Calculated properties

LiTa3O8 (space group P21/c) by hybrid DFT (HSE06) -> magnetic moment per atom 0.00 μB per atom
Mg8 N6 Zn1 (space group P6₃/mcm) by hybrid DFT (HSE06) -> magnetic moment per atom 0.00 μB per atom
Hg1 In1 Na1 (space group P6̄m2) by DFT (r2SCAN) -> magnetic moment per atom 0.00 μB per atom
Bi4 Cu1 La2 (space group P4̄m2) by DFT (r2SCAN) -> magnetic moment per atom 0.00 μB per atom
Al5 O12 Sc3 (space group Ia3̄d) by r2SCANh -> magnetic moment per atom 0.00 μB per atom
Mg4 S1 Te3 (space group Pmm2) by r2SCAN+rVV10 -> magnetic moment per atom 0.00 μB per atom
Cu1 Hg1 In1 Te3 (space group C222₁) by HSE06+D3 -> magnetic moment per atom 0.00 μB per atom
O4 Pa1 Y1 (space group I4₁/amd) by DFT (r2SCAN) -> magnetic moment per atom 0.00 μB per atom
C4 Hf1 Zr4 (space group I4/m) by DFT (r2SCAN) -> magnetic moment per atom 0.00 μB per atom
Ba1 O2 Zn1 (space group P3₁21) by r2SCAN+rVV10 -> magnetic moment per atom 0.00 μB per atom
Ga2 Sr5 (space group C2/c) by DFT (r2SCAN) -> magnetic moment per atom 0.00 μB per atom
C10 F6 N2 Se1 (space group P2₁) by r2SCAN+rVV10 -> magnetic moment per atom 0.00 μB per atom
thiospinel NiCo₂S₄ by DFT (r2SCAN) -> magnetic moment per atom 0.00 μB per atom
Ge2Te3 (space group P-31m) by DFT (r2SCAN) -> magnetic moment per atom 0.00 μB per atom
Ca1 Ge1 Pd1 (space group Pnma) by DFT (r2SCAN) -> magnetic moment per atom 0.00 μB per atom
Ag4 Pt7 (space group C2/m) by DFT (r2SCAN) -> magnetic moment per atom 0.00 μB per atom
Nb2 O5 (space group Pmmn) by DFT (r2SCAN) -> magnetic moment per atom 0.00 μB per atom
GeTe2 (space group P63/mmc) by r2SCAN+D4 -> magnetic moment per atom 0.00 μB per atom
Al1 B2 O6 Sc1 (space group R3̄) by hybrid DFT (HSE06) -> magnetic moment per atom 0.00 μB per atom
rutile ZnF₂ (space group P4₂/mnm) by r2SCAN0 -> magnetic moment per atom 0.00 μB per atom
N3 O1 Sc4 (space group Cmmm) by DFT (r2SCAN) -> magnetic moment per atom 0.00 μB per atom
RePO5 (space group C2/c) by DFT (r2SCAN) -> magnetic moment per atom 0.00 μB per atom
perovskite LaPdO₃ by DFT (r2SCAN) -> magnetic moment per atom 0.00 μB per atom
Al2 W1 Zn1 (space group I4/mmm) by DFT (r2SCAN) -> magnetic moment per atom 0.00 μB per atom
half-Heusler ZrCoBi by DFT (r2SCAN) -> magnetic moment per atom 0.00 μB per atom
Al1 B1 Ta1 (space group Cmcm) by DFT (r2SCAN) -> magnetic moment per atom 0.00 μB per atom
Ce7 O12 (space group R3̄) by r2SCAN+rVV10 -> magnetic moment per atom 0.21 μB per atom
Lu2 S1 Se2 (space group Immm) by HSE06+D3 -> magnetic moment per atom 0.00 μB per atom
Ca1 K2 O6 P2 (space group C2/m) by DFT (r2SCAN) -> magnetic moment per atom 0.00 μB per atom
O'3-NaNiO2 (space group C2/m) by r2SCAN+U -> magnetic moment per atom 0.00 μB per atom
ScCuIn2 (space group Cmcm) by DFT (PBEsol) -> magnetic moment per atom 0.00 μB per atom
Li1 O5 Sc4 (space group I4/m) by r2SCAN+rVV10 -> magnetic moment per atom 0.00 μB per atom